1. HfZrIr2 [Amm2]: DFT-r2SCAN enthalpy of formation -0.97 eV/atom
2. Zn2WO4 [C2/c]: r2SCAN+U four-phonon contribution to the total scattering rate of heat-carrying phonons at 300 K (BTE, r2SCAN+U) 23.4 %
3. HgBeS2 [I-42d]: DFT-r2SCAN mass density 5.92 g/cm^3, energy above the convex hull of competing phases 45 meV atom⁻¹, cohesive energy 3.23 eV/atom
4. Tb2Mo2C3 [C2/m]: DFT-r2SCAN (remark: 4f moments left out) net magnetization 0.00 μB per atom
5. La2Ti2O7 [C2/m]: DFT-r2SCAN enthalpy of formation -3.55 eV/atom
6. Pd7B3 [P63mc]: DFT-r2SCAN ρ(300 K) for 8 nm × 8 nm wire (r2SCAN, SOC-corrected where applicable) 33.8 μΩ-cm, r2SCAN Drude scattering time τ of electrons at 300 K, including any SOC correction 11.7 fs, phonon-limited resistivity at 77 K from the Ziman formula (r2SCAN, including any spin-orbit correction) 5.79 μΩ-cm, plasma frequency (r2SCAN, with any SOC correction) 3.34 eV, d ln ρe-ph/dT at T = 300 K (r2SCAN, SOC-corrected where applicable) 0.383 % per K, maximum-to-minimum directional resistivity ratio from r2SCAN with any spin-orbit coupling correction 2.81
7. Hf3AlB8 [P6/mmm]: Eliashberg theory (on r2SCAN's linear response, with PBEsol's spin-orbit correction) r2SCAN electronic specific heat coefficient γ, including any spin-orbit correction 4.32 mJ/(mol K²), superconducting transition temperature from anisotropic Eliashberg theory in r2SCAN, including any correction for spin-orbit coupling 0.0 K, EPC constant λ 0.24, isotropic Eliashberg Tc (r2SCAN, SOC-corrected where applicable) 0.0 K, electron–phonon coupling constant times mean square phonon energy (r2SCAN, including any spin–orbit correction) 802 meV², logarithmic average phonon frequency ω_log 42.2 meV
8. Dy3CS2 [C2/m]: DFT-r2SCAN volume per atom 19.6 A^3/atom
9. T2-MgAl2C2, temperature: 300, grain: 20, mass of: Mg, mass: 6.0: Boltzmann equation in r2SCAN, with Mg's mass set to 6 mean LTC at 300 K and 20 nm grain size from BTE calculations with the r2SCAN meta-GGA after changing one element's atomic mass 9.01 W/m-K
10. zinc-blende CdTe [F-43m], temperature: 300: DFT-r2SCAN lattice thermal conductivity along [001] at 300 K obtained by solving the BTE with r2SCAN force constants 6.18 W/m-K [lab value: thermal conductivity 0.0628 W/(cm K) (zincblende, approximate)]
11. CaRhIn [Pnma]: DFT-r2SCAN ρph(300 K) along the best-conducting direction (r2SCAN, SOC-corrected where applicable) 15.36 μΩ-cm
12. AlSnF5 [Immm]: DFT-HSE06 theoretical lowest direct bandgap 5.38 eV